Computed values

a-InGaZnO (In:Ga:Zn = 2:1:1), O atom (bonded to 3 In and 1 Ga at 1.91 to 2.22 Å), quenched structure 4, no defects
functional: r²SCAN
remark: such values missed their lab check; a learned potential made the glass
electric quadrupole coupling constant C_Q of the O-17 nucleus: 3.66 MHz
quadrupolar asymmetry parameter ηQ: 0.30

amorphous In-Ga mixed oxide with a molar In-to-Ga ratio of 3:1, O atom (bonded to 3 In and 1 Ga; to 2 In and 1 Ga without the defect; 2.71 Å from the defect) at interstitial H (charge -1; as H on metal; nearest metals Ga at 1.5 Å, In at 2.3 Å, In at 2.5 Å, In at 3.3 Å and Ga at 3.4 Å)
functional: HSE06 on r²SCAN geometries
remark: such values missed their lab check; a learned potential made the glass; usually not the lowest form at this charge; includes a lasting rearrangement of the glass
electric quadrupole coupling constant C_Q of the O-17 nucleus: 3.69 MHz

a-InGaZnO (In:Ga:Zn = 10:1:1), O atom (bonded to 3 In and 1 Zn; 2.81 Å from the defect) at interstitial H (charge -1; as H on metal; nearest metals In at 1.8 Å, In at 2.1 Å, In at 2.9 Å, In at 2.9 Å and In at 3.2 Å)
functional: LAK on r²SCAN geometries
remark: such values missed their lab check; a learned potential made the glass; usually not the lowest form at this charge
electric quadrupole coupling constant C_Q of the O-17 nucleus: 3.02 MHz

am-InGaZnO4, O atom (bonded to 2 Ga and 2 Zn; 2.75 Å from the defect) at interstitial H (charge -1; as H on metal; nearest metals Zn at 1.7 Å, Zn at 1.8 Å, Ga at 3.0 Å, Ga at 3.0 Å and Zn at 3.2 Å)
functional: r²SCAN
remark: such values missed their lab check; a learned potential made the glass; usually not the lowest form at this charge
electric quadrupole coupling constant C_Q of the O-17 nucleus: 1.85 MHz
quadrupolar asymmetry parameter ηQ: 0.76

a-InGaZnO (In:Ga:Zn = 5:1:6), O atom (bonded to 1 In and 2 Zn; 3.03 Å from the defect) at an O vacancy (charge +2; the missing O was bonded to 3 In and 1 Zn; nearest metals In at 2.4 Å, In at 2.5 Å, Zn at 2.7 Å, In at 2.9 Å and Zn at 3.1 Å)
functional: LAK on r²SCAN geometries
remark: such values missed their lab check; a learned potential made the glass; the sign means little, as η is near 1
electric quadrupole coupling constant C_Q of the O-17 nucleus: -3.39 MHz

amorphous In-Zn oxide (In:Zn = 2:1), O atom (bonded to 1 In and 2 Zn at 1.94 to 2.10 Å), defect-free, quenched sample 1
functional: HSE06 on r²SCAN geometries
remark: such values missed their lab check; a learned potential made the glass
electric quadrupole coupling constant C_Q of the O-17 nucleus: 4.50 MHz

amorphous In-Zn mixed oxide with a molar In-to-Zn ratio of 1:1, O atom (bonded to 3 In; to 3 In and 1 Zn without the defect; 2.12 Å from the defect) at an O vacancy (charge +2; the missing O was bonded to 4 In; nearest metals In at 1.8 Å, In at 2.3 Å, In at 2.7 Å, In at 2.7 Å and In at 3.4 Å)
functional: HSE06 on r²SCAN geometries
remark: such values missed their lab check; a learned potential made the glass; the structure isn't a minimum in HSE06; includes a lasting rearrangement of the glass
electric quadrupole coupling constant C_Q of the O-17 nucleus: -2.08 MHz

amorphous In-Ga-Zn oxide (In:Ga:Zn = 1:2:1), O atom (bonded to 3 In and 1 Ga; to 2 In and 1 Ga without the defect; 2.58 Å from the defect) at interstitial H (charge -1; as H on metal; nearest metals In at 1.8 Å, In at 2.6 Å, In at 3.2 Å, In at 3.4 Å and Ga at 3.4 Å)
functional: LAK on r²SCAN geometries
remark: such values missed their lab check; a learned potential made the glass; usually not the lowest form at this charge
electric quadrupole coupling constant C_Q of the O-17 nucleus: 2.53 MHz

a-InGaZnO (In:Ga:Zn = 3:1:2), O atom (bonded to 1 Ga and 3 Zn at 1.97 to 2.03 Å), quenched structure 3, no defects
functional: r²SCAN
remark: such values missed their lab check; a learned potential made the glass
electric quadrupole coupling constant C_Q of the O-17 nucleus: -2.59 MHz
quadrupolar asymmetry parameter ηQ: 0.26

amorphous Ga-Zn mixed oxide with a molar Ga-to-Zn ratio of 5:1, O atom (bonded to 4 Ga; 3.13 Å from the defect) at interstitial H (charge +1; as a hydroxyl; nearest metals Ga at 2.5 Å, Zn at 2.6 Å, Ga at 2.8 Å, Ga at 3.4 Å and Zn at 3.5 Å)
functional: LAK on r²SCAN geometries
remark: such values missed their lab check; a learned potential made the glass; includes a lasting rearrangement of the glass
electric quadrupole coupling constant C_Q of the O-17 nucleus: -1.22 MHz

amorphous In-Ga-Zn oxide (In:Ga:Zn = 4:2:3), O atom (bonded to 1 In, 1 Ga and 1 Zn at 1.83 to 2.18 Å), defect-free, quenched sample 3
functional: r²SCAN
remark: such values missed their lab check; a learned potential made the glass
electric quadrupole coupling constant C_Q of the O-17 nucleus: 3.46 MHz
quadrupolar asymmetry parameter ηQ: 0.29

amorphous In-Ga mixed oxide with a molar In-to-Ga ratio of 1:5, O atom (bonded to 1 In and 2 Ga at 1.85 to 2.16 Å), quenched structure 2, no defects
functional: r²SCAN
remark: such values missed their lab check; a learned potential made the glass
electric quadrupole coupling constant C_Q of the O-17 nucleus: 5.65 MHz
quadrupolar asymmetry parameter ηQ: 0.52

amorphous In-Ga-Zn oxide (In:Ga:Zn = 1:3:6), O atom (bonded to 2 In and 2 Zn; to 2 In and 1 Zn without the defect; 3.47 Å from the defect) at interstitial H (charge +1; as a hydroxyl; nearest metals Ga at 2.3 Å, Zn at 2.5 Å, In at 2.6 Å, In at 2.9 Å and Ga at 2.9 Å)
functional: LAK on r²SCAN geometries
remark: such values missed their lab check; a learned potential made the glass
electric quadrupole coupling constant C_Q of the O-17 nucleus: -2.65 MHz

am-Ga2O3, O atom (bonded to 3 Ga at 1.83 to 2.01 Å), quenched structure 2, no defects
functional: r²SCAN
remark: such values missed their lab check; a learned potential made the glass
electric quadrupole coupling constant C_Q of the O-17 nucleus: 5.41 MHz
quadrupolar asymmetry parameter ηQ: 0.87

a-InGaZnO (In:Ga:Zn = 1:3:2), O atom (bonded to 1 In, 1 Ga and 2 Zn; 3.42 Å from the defect) at interstitial H (charge -1; as a hydroxyl; nearest metals Zn at 2.4 Å, In at 2.7 Å, In at 2.8 Å, Ga at 2.8 Å and Ga at 3.0 Å)
functional: HSE06 on r²SCAN geometries
remark: such values missed their lab check; a learned potential made the glass; it may ionize in a larger cell; metals trap two of the electrons, and in HSE06 such forms are almost never as stable as charge +1
electric quadrupole coupling constant C_Q of the O-17 nucleus: 1.20 MHz

amorphous In-Ga oxide (In:Ga = 1:1), O atom (bonded to 2 In and 1 Ga; 2.34 Å from the defect) at interstitial H (charge -1; as H on metal; nearest metals In at 1.8 Å, Ga at 2.1 Å, In at 2.3 Å, Ga at 3.3 Å and In at 3.4 Å)
functional: r²SCAN
remark: such values missed their lab check; a learned potential made the glass; usually not the lowest form at this charge
electric quadrupole coupling constant C_Q of the O-17 nucleus: 5.42 MHz
quadrupolar asymmetry parameter ηQ: 0.69

amorphous In-Zn mixed oxide with a molar In-to-Zn ratio of 1:5, O atom (bonded to 4 Zn at 1.98 to 2.06 Å), quenched structure 1, no defects
functional: r²SCAN
remark: such values missed their lab check; a learned potential made the glass
electric quadrupole coupling constant C_Q of the O-17 nucleus: -2.36 MHz
quadrupolar asymmetry parameter ηQ: 0.34

a-InGaZnO (In:Ga:Zn = 1:1:2), O atom (bonded to 2 In, 1 Ga and 1 Zn at 1.84 to 2.35 Å), quenched structure 3, no defects
functional: HSE06 on r²SCAN geometries
remark: such values missed their lab check; a learned potential made the glass
electric quadrupole coupling constant C_Q of the O-17 nucleus: -2.95 MHz

amorphous Ga-Zn oxide (Ga:Zn = 1:5), O atom (bonded to 4 Zn; 3.21 Å from the defect) at interstitial H (charge -1; as a hydroxyl; nearest metals Zn at 2.2 Å, Ga at 2.3 Å, Zn at 2.5 Å, Zn at 2.6 Å and Zn at 2.7 Å)
functional: r²SCAN
remark: such values missed their lab check; a learned potential made the glass; metals trap two of the electrons, and in HSE06 such forms are almost never as stable as charge +1; includes a lasting rearrangement of the glass
electric quadrupole coupling constant C_Q of the O-17 nucleus: -3.20 MHz
quadrupolar asymmetry parameter ηQ: 0.74

a-InGaZnO (In:Ga:Zn = 2:2:1), O atom (bonded to 2 Ga and 1 Zn at 1.84 to 2.02 Å), quenched structure 5, no defects
functional: HSE06 on r²SCAN geometries
remark: such values missed their lab check; a learned potential made the glass
electric quadrupole coupling constant C_Q of the O-17 nucleus: 5.81 MHz

amorphous In-Ga mixed oxide with a molar In-to-Ga ratio of 1:2, O atom (bonded to 2 In and 1 Ga; 3.68 Å from the defect) at an O vacancy (charge 0; the missing O was bonded to 1 In and 2 Ga; nearest metals Ga at 1.4 Å, Ga at 2.0 Å, In at 2.1 Å, Ga at 3.4 Å and Ga at 3.4 Å)
functional: r²SCAN
remark: such values missed their lab check; a learned potential made the glass
electric quadrupole coupling constant C_Q of the O-17 nucleus: 6.41 MHz
quadrupolar asymmetry parameter ηQ: 0.64

amorphous In-Ga-Zn oxide (In:Ga:Zn = 1:1:4), O atom (bonded to 4 Zn at 1.95 to 1.99 Å), defect-free, quenched sample 1
functional: HSE06 on r²SCAN geometries
remark: such values missed their lab check; a learned potential made the glass
electric quadrupole coupling constant C_Q of the O-17 nucleus: 2.70 MHz

amorphous In-Ga mixed oxide with a molar In-to-Ga ratio of 2:1, O atom (bonded to 4 In; 3.69 Å from the defect) at interstitial H (charge -1; as H on metal; nearest metals In at 1.9 Å, In at 2.0 Å, In at 2.4 Å, Ga at 2.7 Å and Ga at 3.2 Å)
functional: r²SCAN
remark: such values missed their lab check; a learned potential made the glass; usually not the lowest form at this charge
electric quadrupole coupling constant C_Q of the O-17 nucleus: -2.43 MHz
quadrupolar asymmetry parameter ηQ: 0.55

a-InGaZnO (In:Ga:Zn = 3:1:1), O atom (bonded to 2 In and 2 Zn; 3.45 Å from the defect) at interstitial H (charge -1; as a hydroxyl; nearest metals Ga at 2.4 Å, Zn at 2.7 Å, Ga at 2.8 Å, Zn at 2.8 Å and Zn at 3.0 Å)
functional: r²SCAN
remark: such values missed their lab check; a learned potential made the glass; it may ionize in a larger cell; metals trap two of the electrons, and in HSE06 such forms are almost never as stable as charge +1; includes a lasting rearrangement of the glass
electric quadrupole coupling constant C_Q of the O-17 nucleus: -1.47 MHz
quadrupolar asymmetry parameter ηQ: 0.84